Calculated properties

Within HSE06 + spin-orbit coupling, n-type conduction in ordered Bi2Te2.5S0.5 [#8] is found to have a peak relaxation-time-normalized power factor at 900 K of 13 ×10¹⁰ W/(m K² s).
Within r2SCAN + spin-orbit coupling, free holes in Ba(ClO4)2·3H2O [#176] (remark: The holes are so heavy that they may hop rather than move in bands, which the calculation assumes) is found to have a peak relaxation-time-normalized power factor at 900 K of 8.4 ×10¹⁰ W/(m K² s).
Within HSE, holes in MgSiO3 [Pbca] (remark: The holes are so heavy that they may hop rather than move in bands, which the calculation assumes) is found to have a peak relaxation-time-normalized power factor at room temperature of 7.7 ×10¹⁰ W/(m K² s), a peak relaxation-time-normalized power factor at 600 K of 9.1 ×10¹⁰ W/(m K² s) and a peak relaxation-time-normalized power factor at 900 K of 8.6 ×10¹⁰ W/(m K² s).
Within HSE06 + spin-orbit coupling, n-type conduction in Nb4AlC3 MAX phase is found to have a peak relaxation-time-normalized power factor at room temperature of 5.0 ×10¹⁰ W/(m K² s), a peak relaxation-time-normalized power factor at 600 K of 18 ×10¹⁰ W/(m K² s) and a peak relaxation-time-normalized power factor at 900 K of 33 ×10¹⁰ W/(m K² s).
Holes in K4PbO4 [P-1] was studied in r2SCAN + spin-orbit coupling (remark: The holes are so heavy that they may hop rather than move in bands, which the calculation assumes), where its peak relaxation-time-normalized power factor at room temperature equals 4.7 ×10¹⁰ W/(m K² s), its peak relaxation-time-normalized power factor at 600 K equals 4.6 ×10¹⁰ W/(m K² s) and its peak relaxation-time-normalized power factor at 900 K equals 4.3 ×10¹⁰ W/(m K² s).
Within HSE06 + spin-orbit coupling, free holes in silicon ditelluride (SiTe2) [#14] is found to have a peak τ-scaled power factor σS²/τ at 600 K under the constraint abs(S) ≥ 100 μV K⁻¹ of 22 ×10¹⁰ W/(m K² s).
N-type conduction in Ba5Sn3 [#140] was studied in r2SCAN + spin-orbit coupling (remark: The undoped crystal's own electrons and holes change the coefficient by 10 μV/K or more up to 10²⁰ per cm³ at 300 K, up to 10²¹ at 600 K and up to 10²¹ at 900 K, and the second set's often at heavier doping and lower temperature too. Those values, of which some even have their sign reversed, hang on the overlap, and on giving electrons and holes the same relaxation time. r2SCAN can close a real gap. HSE06 gives these bands no gap), where its peak relaxation-time-normalized power factor at 900 K equals 3.4 ×10¹⁰ W/(m K² s).
Within HSE06 + spin-orbit coupling, free holes in YBiMg2O6 [#146] (remark: The holes are so heavy that they may hop rather than move in bands, which the calculation assumes) is found to have a peak relaxation-time-normalized power factor at room temperature of 23 ×10¹⁰ W/(m K² s), a peak relaxation-time-normalized power factor at 600 K of 27 ×10¹⁰ W/(m K² s) and a peak relaxation-time-normalized power factor at 900 K of 27 ×10¹⁰ W/(m K² s).
Within r2SCAN + spin-orbit coupling, free holes in tetragonal yttrium digermanate (remark: The holes are so heavy that they may hop rather than move in bands, which the calculation assumes) is found to have a peak relaxation-time-normalized power factor at 900 K of 8.5 ×10¹⁰ W/(m K² s).
N-type conduction in TlHgAsS3 [#64] was studied in HSE06 + spin-orbit coupling, where its peak τ-scaled power factor σS²/τ at 600 K under the constraint abs(S) ≥ 100 μV K⁻¹ equals 32 ×10¹⁰ W/(m K² s).
Electrons in SbAsTeSe2 [R3m] was studied in r2SCAN + spin-orbit coupling (remark: The undoped crystal's own electrons and holes change the coefficient by 10 μV/K or more up to 10¹⁹ per cm³ at 600 K and up to 10¹⁹ at 900 K, and the second set's often at heavier doping and lower temperature too. Those values hang on the gap, and on giving electrons and holes the same relaxation time. r2SCAN usually makes a gap too narrow. HSE06 gives these bands a gap of 0.32 eV), where its peak relaxation-time-normalized power factor at room temperature equals 14 ×10¹⁰ W/(m K² s), its peak relaxation-time-normalized power factor at 600 K equals 50 ×10¹⁰ W/(m K² s) and its peak relaxation-time-normalized power factor at 900 K equals 94 ×10¹⁰ W/(m K² s).
N-type conduction in ordered GeSe0.75S0.25 [#2] was studied in r2SCAN + spin-orbit coupling (remark: The undoped crystal's own electrons and holes change the coefficient by 10 μV/K or more up to 10¹⁸ per cm³ at 900 K, and the second set's often at heavier doping and lower temperature too. Those values hang on the gap, and on giving electrons and holes the same relaxation time. r2SCAN usually makes a gap too narrow. HSE06 gives these bands a gap of 1.43 eV), where its peak relaxation-time-normalized power factor at 900 K equals 95 ×10¹⁰ W/(m K² s).
N-type conduction in CaSn4Te5 [#71] was studied in HSE06 + spin-orbit coupling, where its peak relaxation-time-normalized power factor at room temperature equals 16 ×10¹⁰ W/(m K² s), its peak relaxation-time-normalized power factor at 600 K equals 55 ×10¹⁰ W/(m K² s) and its peak relaxation-time-normalized power factor at 900 K equals 110 ×10¹⁰ W/(m K² s).
Within r2SCAN + spin-orbit coupling, free holes in ordered Bi2Te1.5S1.5 [#160] (remark: The undoped crystal's own electrons and holes change the coefficient by 10 μV/K or more up to 10¹⁹ per cm³ at 300 K, up to 10²⁰ at 600 K and up to 10²⁰ at 900 K, and the second set's often at heavier doping and lower temperature too. Those values, of which some even have their sign reversed, hang on the gap, and on giving electrons and holes the same relaxation time. r2SCAN usually makes a gap too narrow. HSE06 gives these bands a gap of 0.03 eV) is found to have a peak relaxation-time-normalized power factor at room temperature of 3.9 ×10¹⁰ W/(m K² s), a peak relaxation-time-normalized power factor at 600 K of 9.6 ×10¹⁰ W/(m K² s) and a peak relaxation-time-normalized power factor at 900 K of 19 ×10¹⁰ W/(m K² s).
Within r2SCAN + spin-orbit coupling, free holes in magnesium monosulfide (MgS) [#186] is found to have a peak relaxation-time-normalized power factor at room temperature of 12 ×10¹⁰ W/(m K² s) and a peak relaxation-time-normalized power factor at 600 K of 34 ×10¹⁰ W/(m K² s).